Computed values

Calculations on the Co$_3$La$_3$Sb(0001) surface (P6$_3$/m, No. 176) (slab thickness = 8.5 Å) with DFT-HSE06 yield an electronic density of states near the Fermi level (within about 0.2 eV) of 0.310 states/eV per atom, a spin polarisation of the electronic states near the Fermi level of 8.16 % and a maximum local spin moment of 1.432 μB.
Calculations on the ordered Zr$_2$CTe$_{0.5}$Se$_{0.5}$(11-20) surface (P-6m2, No. 187) (slab thickness = 5.2 Å) with DFT-PBEsol yield an electronic density of states near the Fermi level (within about 0.2 eV) of 0.532 states/eV per atom.
Calculations on the NiTiP(001) surface (Pnma, No. 62) (slab thickness = 6.9 Å) with WC yield an electronic density of states near the Fermi level (within about 0.2 eV) of 0.776 states/eV per atom, a spin polarisation of the electronic states near the Fermi level of 11.35 % and a maximum local spin moment of 0.741 μB.
Calculations on YPt2Ge2 (P4/nmm) with DFT (LDA) yield an electronic density of states near the Fermi level (within about 0.2 eV) of 0.532 states/eV per atom.
Calculations on NiPtCo$_3$Fe$_5$ (P4mm, No. 99) with DFT-PBEsol yield an electronic density of states near the Fermi level (within about 0.2 eV) of 0.947 states/eV per atom, a spin polarisation of the electronic states near the Fermi level of -65.47 %, a G$_{VRH}$ of 78.33 GPa, a modulus of elasticity (Hill average) of 209.9 GPa, an elastic stiffness coefficient c$_{11}$ of 298.2 GPa and an elastic stiffness coefficient c$_{12}$ of 143.8 GPa.
With DFT-PBEsol, we obtain for a slab cut parallel to the (100) plane of NiPt$_2$W (~10 Å thick ({110} of the parent tetragonal lattice), outermost Ni replaced by Co) an electronic density of states near the Fermi level (within about 0.2 eV) of 0.864 states/eV per atom, a spin polarisation of the electronic states near the Fermi level of -17.83 % and a maximum local spin moment of 1.197 μB.
With DFT-r2SCAN, we obtain for a slab cut parallel to the (11-20) plane of PbYbLi (thickness ~10 Å, Ag replacing the outermost Li atoms) (remark: doubtful) an electronic density of states near the Fermi level (within about 0.2 eV) of 3.387 states/eV per atom.
With TM, we obtain for a slab cut parallel to the (110) plane of NbTiO$_4$ (~7 Å thick ({100} of the parent tetragonal lattice), outermost O replaced by Se) an electronic density of states near the Fermi level (within about 0.2 eV) of 0.398 states/eV per atom.
With TASK, we obtain for the (110) surface of PtGaAl4 (I41/amd) (8.4 Å film) (remark: doubtful) an electronic density of states near the Fermi level (within about 0.2 eV) of 0.342 states/eV per atom.
With DFT (LDA), we obtain for CoTeI (Pmmn, No. 59) an electronic density of states near the Fermi level (within about 0.2 eV) of 0.542 states/eV per atom.
Calculations on a slab cut parallel to the (10-10) plane of ZnMo$_2$ (~12 Å thick ({211} of the parent cubic lattice)) with DFT-r2SCAN yield an electronic density of states near the Fermi level (within about 0.2 eV) of 0.706 states/eV per atom.
Calculations on a slab cut parallel to the (0001) plane of In$_3$Pt$_2$ (approximately 11 Å thick) with DFT-PBEsol yield an electronic density of states near the Fermi level (within about 0.2 eV) of 0.336 states/eV per atom.
With DFT-PBEsol, we obtain for the hexagonal zirconium monoxide(10-10) surface (P-62m, No. 189) (slab thickness = 12.1 Å) an electronic density of states near the Fermi level (within about 0.2 eV) of 0.497 states/eV per atom.
With DFT-HSE06, we obtain for the Ga$_3$IrCa(100) surface (I4mm, No. 107) (slab thickness = 8.4 Å) an electronic density of states near the Fermi level (within about 0.2 eV) of 0.435 states/eV per atom.
Calculations on the VTaGe(010) surface (Pnma, No. 62) (slab thickness = 6.8 Å) with DFT-HSE06 yield an electronic density of states near the Fermi level (within about 0.2 eV) of 0.433 states/eV per atom.
With DFT-PBEsol, we obtain for the CuSr$_2$O$_2$ClBr(100) surface (I4mm, No. 107) (slab thickness = 9.8 Å) an electronic density of states near the Fermi level (within about 0.2 eV) of 0.319 states/eV per atom.